We ran r2SCAN+rVV10 on the Zn<sub>In</sub> defect (site 1 of 2) in ThIn<sub>2</sub>PbTe<sub>4</sub> (P2/m) (site fraction 1/8) and found that its substitutional energy is 1.30 eV.
We ran r2SCAN on the Ge<sub>Ag</sub> defect in L12 Ag<sub>3</sub>In (site fraction 1/24) (remark: doubtful) and found that its substitutional energy is 0.69 eV.
When Se at the Cl position in AgCl6Cs2In (I4/mmm, No. 139) (substitution level 1/18) is calculated with r2SCAN, the substitutional energy is 2.89 eV.
When the Co<sub>Fe</sub> defect in Ta<sub>3</sub>FeS<sub>6</sub> (P6<sub>3</sub>22) (site fraction 1/4) is calculated with r2SCAN (remark: doubtful: the cell isn't fully relaxed), the substitutional energy is -0.30 eV.